Computed values

phosphorus at a coherent Σ3 (111)[1$\bar{1}$0] twin boundary in face-centered cubic copper, substitutional at Cu site, 6.02 solute atoms/nm²
functional: DFT-r2SCAN
remark: the solute's site lies off the boundary plane
shortest P-Cu distance: 2.53 Å
Bader charge of the P solute: -0.56 e
expansion normal to the boundary, relative to the clean one: 0.00 Å

bcc-Mo(110)/MoO$_3$/bcc-Mo(110) with a roughly 7 Å melt-quenched MoO$_3$ layer, lowest-E of 3 small models, layers in order from the bottom up, parallel close-packed rows
functional: PBEsol + Landauer transport
remark: the same calculation in r2SCAN missed its lab check on sharp joins of pure metals; a learned potential made the glass; the film has reacted with the leads; its magnetic state is unsure
specific resistance of one spin channel alone (spin up): 11.3 fΩ m²
specific resistance of one spin channel alone (spin down): 12.6 fΩ m²

stepwise complex formation reaction [CoF(H$_2$O)$_5$]²⁺ + F⁻ ⇌ [CoF$_2$(H$_2$O)$_4$]⁺ + H$_2$O in aqueous medium
functional: ωB97M-V/SMD//B3LYP-D4 with no outer waters
remark: this method missed its lab check; the method's mean absolute error on like measurements is 8.1 log units
log10 of the binding constant at 25 °C: 19.2
standard Gibbs energy of reaction at 25 °C: -109.4 kJ/mol

low quartz (silica), gold at the silicon position ($\mathrm{Au_{Si}}$), charge +1, spin 1, about C1 symmetry, nucleus: Au with 4 O at 1.87 to 1.89 Å, part of the defect and with the most spin
functional: PBEsol on HSE06 geometries
remark: transition-metal guests' couplings missed their lab check; the orbital term is left out, and may be large
isotropic ¹⁹⁷Au hyperfine coupling a: -42.4 MHz
axial ¹⁹⁷Au hyperfine coupling b (A∥ = a + 2b): 3.32 MHz

amorphous oxide with a metal composition of In:Ga:Zn = 2:1:3, hydroxyl's O at interstitial H (charge -1; with two electrons trapped on metals)
functional: HSE06 ΔSCF on r²SCAN geometries
remark: a learned potential made the glass; most sites may ionize in a larger cell; most sites include a lasting rearrangement of the glass; most sites are probably less stable than at charge +1
scatter (1σ) of the core-level O 1s binding-energy shift (over 8 sites): 0.47 eV

amorphous InGaZnO4 of low density (5.53 g/cm³), O atom (neighbours Ga at 1.87 Å (which has 5 O), In at 2.06 Å (5 O), In at 2.22 Å (5 O); 2.8 Å from the defect) at an O vacancy holding two H (charge 0; as two H on metals; the missing O was bonded to 1 In and 2 Ga; nearest metals Ga at 1.6 Å, In at 2.2 Å, Ga at 2.5 Å, Zn at 2.9 Å and Ga at 3.6 Å)
functional: LAK on r²SCAN geometries
remark: such values missed their lab check; a learned potential made the glass
quadrupole coupling C_Q of ¹⁷O: 3.82 MHz
field-gradient asymmetry η: 0.57

alumina (R$\bar{3}$c), corundum structure, uniaxial tension along [2$\bar{1}$$\bar{1}$0], all other stress components relaxed
functional: RPBE
remark: past the first instability in r2SCAN
true tensile stress (at 15% tensile strain): 32.7 GPa
true tensile stress (at 17.5% tensile strain): 32.0 GPa
true tensile stress (at 20% tensile strain): 30.3 GPa

gaseous ZrF(NMe2), name: (dimethylamido)fluorozirconium
functional: binary-encounter-Bethe (BEB) theory on Hartree-Fock orbitals with an ωB97M-V threshold
remark: not checked against measurements; Hartree-Fock's electronic state may differ from DFT's; a ground state's spin is unsure
electron-impact ionization rate coefficient (Maxwellian electrons, kT = 2 eV): 1.6e-15 m³/s
electron-impact ionization rate coefficient (Maxwellian electrons, kT = 3 eV): 6.7e-15 m³/s
electron-impact ionization rate coefficient (Maxwellian electrons, kT = 5 eV): 2.8e-14 m³/s
electron-impact ionization rate coefficient (Maxwellian electrons, kT = 10 eV): 1.1e-13 m³/s

F⁻-induced Si–N bond scission in Si(NH$_2$)(OH)$_2$-NH$_2$ (a cluster representing silicon nitride) in water, 3 added explicit waters, c(etchant) = 1 mol/L, along the associative path
functional: LC-ωPBE-D3(BJ)/SMD//B3LYP-D4
remark: this method missed its lab check; ωB97M-V's Si-N barriers are far below those from measured etch rates
Gibbs energy barrier at 25 °C (largest rise from the reactants or any minimum reached first): 65.8 kJ/mol
log10 of the Eyring rate per bond in s⁻¹ (25 °C, 1 mol/L of etchant): 1.3

4H-SiC(0001) with 1 ML of H (one atop each surface Si), MoOCl4 adsorbed, 0.98 nm² supercell, gas pressure 10 Pa
functional: transition-state theory on rev-vdW-DF2//r²SCAN+rVV10
remark: not checked against measurements; an electron probably moves on adsorption; on the hexagonally stacked one of this polytype's two terraces
log10 of the equilibrium fractional coverage by the intact molecule, ignoring reactions (250 °C): -9.7

bare Mo(110), reaction Mo(cht)(CO)3 → Mo(cht)(CO)2* + CO* (Mo(cht)(CO)3 = tricarbonyl(cycloheptatriene)molybdenum) at a full inhibitor layer of 3-hexyne (bound by hexyne → C6H9* + ½ H2; 3.3 per nm²), less one molecule per cell,, 1.54 nm² cell
functional: r²SCAN+rVV10
remark: not checked against measurements; a spectator ligand has slipped on or left its metal; from a constrained structure, not a true saddle
transition-state energy (relative to the separated reactants): -2.48 eV
shift of the transition-state energy by the inhibitor (inhibited less uninhibited surface, each at its best site): 3.12 eV

the reaction SiClI* → SiCl* + I* on Co/Si-terminated CoSi(100)
functional: harmonic transition-state theory on r²SCAN+rVV10//rev-vdW-DF2
remark: the same calculation in rev-vdW-DF2 missed its lab check on barriers; the slab's lower magnetic state isn't used
log10 of the forward rate constant in s⁻¹ (200 °C): 9.0
log10 of the forward rate constant in s⁻¹ (300 °C): 9.6
log10 of the forward rate constant in s⁻¹ (400 °C): 10.0
log10 of the backward rate constant in s⁻¹ (300 °C, per site at unit coverages): 10.2

amorphous HfO$_2$ surface bearing 6.7 OH groups per nm², reaction O-[C4H12NSi]* + Hf(MeCp)2Me2 → O-Hf(MeCp)2Me* + [C4H12NSi]Me (Hf(MeCp)2Me2 = dimethylbis(methylcyclopentadienyl)hafnium) at a full inhibitor layer of bis(dimethylamino)dimethylsilane (bound by SiMe2(NMe2)2 + H* → SiC4H12N* + C2H7N; 1.7 per nm²), 1.19 nm² supercell, gas pressure 10 Pa
functional: transition-state theory on r²SCAN+rVV10
remark: not checked against measurements; crowded by its periodic images; from a constrained structure, not a true saddle; one patch of a glass that a learned potential made; other bonds change too; with estimated vibrations
log10 of the prefactor of the reaction from the adsorbed state in s⁻¹ (250 °C): 11.3
log10 of the rate constant of the reaction from the adsorbed state in s⁻¹ (250 °C): -23.9

Al(C$_2$H$_5$)$_3$ + HCl → Al(C$_2$H$_5$)$_2$Cl + C$_2$H$_6$ (gas-phase protonolysis)
functional: ωB97M-V//ωB97X-D3(BJ)
Eckart tunneling factor at the highest transition state (100 °C): 1
Eckart tunneling factor at the highest transition state (200 °C): 1
Eckart tunneling factor at the highest transition state (300 °C): 1
Eckart tunneling factor at the highest transition state (400 °C): 1

H-covered GaN(0001)-2×2 with N adatoms, neutral O atom on N's site, 1.05 nm² cell
functional: r²SCAN+rVV10
remark: the polar slab has an unscreened field
Bader charge of the O atom (in the second atomic layer): -1.35 e
Bader charge of the O atom (in the fourth atomic layer): -1.35 e
Bader charge of the O atom (in the sixth atomic layer): -1.35 e

Si0.5Ge0.5(100), with OH on each dimer's Si and H on its Ge, on alternate sides of the row, etch step (*Ge)(*GeH)(*Si)Si(OH) + H2O(g) + H2O(g) → (*Ge)(*GeH)Si(OH)2 + *SiH + H2O(g) (H2O breaking the Si-Si back bond, with a second H2O as the proton's relay), at the Si that starts bonded to O at 1.66, Si at 2.36, Ge at 2.40 and Ge at 2.47 Å, whose 2.36 Å bond breaks, 1.22 nm² cell
functional: transition-state theory on HSE06-D3(BJ)//r²SCAN+rVV10
remark: r2SCAN+rVV10 missed its lab check on barriers; one random arrangement of the alloy
log10 of the rate constant of crossing the barrier in s⁻¹ (from the adsorbed state, 25 °C): -17.8
log10 of the rate constant of crossing the barrier in s⁻¹ (from the adsorbed state, 250 °C): -5.5
log10 of the rate constant of crossing the barrier in s⁻¹ (from the adsorbed state, 600 °C): 1.0